α-WP2 by r²SCAN → DOS within ~0.2 eV of E_F 0.271 states/eV per atom
Co2GaGe (#225) by GGA-PBEsol → DOS within ~0.2 eV of E_F 0.416 states/eV per atom, mean Fermi velocity ⟨v_F⟩ 4.548 10⁵ m/s, near-E_F spin polarization 26.34 %, G_H 59.51 GPa, isotropic Young's modulus in the Voigt–Reuss–Hill (VRH) scheme 161.7 GPa, C11 269.9 GPa